Calculated properties

- ZnInAlO4 (space group R3m), (11-20) surface, 8.2 Å film: HSE03 calculated band gap 2.9 eV
- CoNiCdGe (space group P4mm): GGA-PBEsol volume 13 Å³ per atom
- CoSn2 (101) (space group I4/mcm), d_slab = 8.2 Å: r²SCAN+rVV10 work function 4.4 eV
- In4SbP3 (space group P-43m), neutral Sb vacancy, 32-atom cell: GGA-PBEsol mean outward shift of the defect site's first shell of neighbours -0.387 Å, largest shift of a host atom 0.387 Å
- WMoS2Se2 (space group P3m1), neutral S vacancy (site 1 of 4), 36-atom cell: r²SCAN+D3(BJ) mean outward shift of the defect site's first shell of neighbours 0.010 Å, largest shift of a host atom 0.106 Å
- W2S3Se (space group P3m1): HSE06@PBE calculated widest gap near the Fermi level 1.370 eV, calculated gap between filled and empty levels 1.370 eV
- Al2NP (10-10) (space group R-3m), d_slab = 5.5 Å: r²SCAN (remark: doubtful: the k-mesh, or the interpolation on it, may be too coarse) density of states within about 0.2 eV of the Fermi level 0.209 states/eV per atom
- BiSbTe3 (space group R3m), 2D sheet, 2-layer: PBE+D3(BJ) (remark: doubtful) electron affinity 4.3 eV
- CoPd (space group R-3m): CHGNet 0.3.0 (machine-learned potential) volume 13 Å³ per atom
- FePdSi2 (space group P21), (001) surface, 4.7 Å film: r²SCAN (remark: doubtful) ionization potential 4.9 eV
- WSnO4 (space group Cmmm), (100) surface, 3.4 Å film: RPBE (remark: doubtful) work function 6.8 eV
- Zr2PtNiSn2 (11-20) (space group R3m), d_slab = 8.9 Å: GGA-PBE mean distance to the nearest neighbour 2.612 Å, distance between the film's outermost nuclei 7.144 Å, shortest distance between two atoms 2.497 Å
- Zr2InC MAX phase (space group P63/mmc), Cl substituting for C, 1 in 8: GGA-PBEsol substitution energy 1.0 eV
- CoNi2Si6 (100) (space group I4/mmm), d_slab = 3.8 Å: GGA-PBE mean distance to the nearest neighbour 2.276 Å, distance between the film's outermost nuclei 2.831 Å, shortest distance between two atoms 2.211 Å
- Cd3Ga2GeO8 (space group Cm): GGA-PBE energy of formation -1.4 eV per atom
- PbSiGe3C5 (space group R3m): GFN1-xTB (tight binding) volume 13 Å³ per atom